* Ta diffusion along the bcc Mo Σ3[1-10](112) STGB: r2SCAN (remark: this method missed its lab check) Arrhenius activation energy for diffusion along [1-10], including any point-defect formation term 4.14 eV, Arrhenius activation energy for diffusion along [11-1], including any point-defect formation term 4.04 eV, minimum activation energy over directions, referenced to bulk diffusion -0.44 eV, difference between grain-boundary and bulk activation energies plus segregation energy (lowest-barrier direction) -0.41 eV
* Si diffusion in bulk fcc Ir: RPBE (remark: the same calculation in r2SCAN missed its lab check) Ea (diffusion, incl. any defect formation) 2.99 eV